| Crystal | Symmetry | System | Method | Remark | Result |
|---|---|---|---|---|---|
| trigonal WMo2VS8 | P3m1 | +3% uniaxial strain along [11-20], other dimensions held | PBE+D3(BJ) | - | mean nearest-neighbour distance 2.387 Å; shortest bond length from V to its first coordination sphere 2.349 Å; longest V–X distance (X = first-shell neighbor) 2.368 Å |
| GeSb2S4 | - | sheet | DFT (PBEsol) | - | mean nearest-neighbour distance 2.632 Å; z_max − z_min of the atomic positions 9.817 Å; cell parameter a 3.805 Å; d_avg (S site to first-shell neighbours) 2.749 Å |
| ZrSn2PtSe8 | - | sheet, +1.5% biaxial strain in its plane | DFT (PBEsol) | - | mean nearest-neighbour distance 2.596 Å; z_max − z_min of the atomic positions 3.174 Å; shortest bond length from Sn to its first coordination sphere 2.702 Å; longest Sn–X distance (X = first-shell neighbor) 2.720 Å |
| rhombohedral CoRu | R-3m | on the lattice of CoFe | DFT (PBEsol) | - | mean nearest-neighbour distance 2.474 Å; average nearest-neighbor distance at the 12-coordinate Ru site 2.477 Å |
| Ti3NbN4 | P4/mmm | +2.4% uniaxial strain along [110], other dimensions held | DFT (PBE) | - | mean nearest-neighbour distance 2.117 Å; shortest bond length from N to its first coordination sphere 2.104 Å; longest N–X distance (X = first-shell neighbor) 2.202 Å |
| NbTa2 | P-3m1 | on the lattice of NbW2 | DFT (PBEsol) | - | mean nearest-neighbour distance 2.745 Å; average nearest-neighbor distance at the 8-coordinate Ta site 2.767 Å |
| tetragonal TeO2 | P4_32_12 | - | DFT (PBEsol) | doubtful | mean nearest-neighbour distance 1.918 Å; minimum nearest-neighbour distance for Te 1.918 Å |
| trigonal Ga3AlP4 | P3m1 | +2% uniaxial strain along [0001], other dimensions held | DFT (PBEsol) | - | mean nearest-neighbour distance 2.366 Å; shortest bond length from P to its first coordination sphere 2.364 Å; longest P–X distance (X = first-shell neighbor) 2.408 Å |
| rhombohedral HgZnS2 | R3m | on the lattice of HgZnSe2 | DFT-LDA | - | mean nearest-neighbour distance 2.459 Å; average nearest-neighbor distance at the 4-coordinate S site 2.529 Å |
| tetragonal MgZn2Te3 | P-4m2 | +2.25% shear strain between [100] and [001] | DFT (PBEsol) | - | mean nearest-neighbour distance 2.666 Å; shortest bond length from Mg to its first coordination sphere 2.756 Å; longest Mg–X distance (X = first-shell neighbor) 2.776 Å |
| monoclinic Au3Ag2Sn | C2/m | -1.5% biaxial strain in the (001) plane, other dimensions held | r2SCAN meta-GGA | - | mean nearest-neighbour distance 2.837 Å; shortest bond length from Ag to its first coordination sphere 2.833 Å; longest Ag–X distance (X = first-shell neighbor) 3.518 Å |
| orthorhombic BiSbS3 | Pnma | on the lattice of BiSbSe3 | DFT (PBEsol) | - | mean nearest-neighbour distance 2.590 Å; d_avg (S site to first-shell neighbours) 2.710 Å |
| hexagonal Mg2Pd3O8 | P6_3mc | +2.25% shear strain between [1-100] and [0001] | DFT (PBEsol) | - | mean nearest-neighbour distance 1.980 Å; shortest bond length from Pd to its first coordination sphere 1.975 Å; longest Pd–X distance (X = first-shell neighbor) 2.033 Å |
| tetragonal HfTa | P4/mmm | on the lattice of NbTa | DFT (PBE) | - | mean nearest-neighbour distance 2.760 Å; average nearest-neighbor distance at the 12-coordinate Hf site 2.997 Å |
| triclinic TaNb2WO8 | P-1 | -3% uniaxial strain along [010], other dimensions held | r2SCAN meta-GGA | - | mean nearest-neighbour distance 1.980 Å; shortest bond length from O to its first coordination sphere 1.947 Å; longest O–X distance (X = first-shell neighbor) 2.084 Å |
| rhombohedral Mg2Zn3S4Se | R3m | +4.5% biaxial strain in the (0001) plane, other dimensions held | DFT (PBEsol) | - | mean nearest-neighbour distance 2.408 Å; shortest bond length from Mg to its first coordination sphere 2.481 Å; longest Mg–X distance (X = first-shell neighbor) 2.641 Å |